First-principles data

According to DFT-PBEsol, Be2OsC6N6 [Immm] (remark: without LO-TO splitting) has a top zone-centre optical mode of 2226 cm-1. At the DFT (r2SCAN) level, CaSr3 [P6_3/mmc] shows a crystallographic density Dx of 2.36 g/cm3 and an E_coh per atom of 1.85 eV atom⁻¹. According to DFT-PBEsol, ThBe2B2O7 [Pmn2_1] has a heat of formation of -2.94 eV atom⁻¹. According to DFT (r2SCAN), Sn7HfBa8O24 [I4/mmm] (gap: G0W0, wavelength: 589, thickness: 500) has a calculated Kane energy at the minimum direct band gap of 0.00 eV. According to r²SCAN+rVV10, suredaite (SnPbS3) has a conduction-band density of states effective mass of 1.60 m_e, a smallest principal value of the conduction-band effective mass tensor of 0.35 m_e, a heaviest principal electron mass of 5.39 m_e, a CB to CB+1 separation ΔE at the CBM k-point of 0.02 eV, a hole density-of-states effective mass of 1.40 m_e and a minimum eigenvalue of the hole effective-mass tensor of 0.44 m_e. At the DFT (r2SCAN) level, In2SrBaO5 [P4/mmm] shows a crystallographic density Dx of 6.34 g/cm3 and an E_coh per atom of 4.86 eV atom⁻¹. At the r²SCAN+rVV10 level, Ta4In7F24 [P-1] (wavelength: 633, thickness: 10) shows a redness (a*) of -6, a b* of 8, a chroma √(a*² + b*²) of 10, a solar absorption efficiency of a flat surface of 62 %, a daylight transmittance at a film thickness of 10 nm of 80 % and a width of the hyperbolic energy window of 1.35 eV. At the DFT (r2SCAN) level, Cs2P3 [Fmmm] shows an effective hole mass mh* along the direction of largest mass of 1.975 m_e, a separation ΔE between the top valence band and the next lower band at the hole band edge of 0.82 eV and an electron Fermi surface complexity factor of 1.4.